Simulation summary

## SrLiBi (P63/mmc)
SCAN results
mean atomic volume: 29.4 Å³ per atom

## Li2SrSe2 (P-3m1)
PBEsol results
C13: 24.21 GPa
C33: 77.64 GPa
C44: 29.55 GPa
ν_VRH: 0.224
polycrystalline P-wave velocity: 4.468 km s⁻¹
shear sound speed (polycrystalline): 2.667 km s⁻¹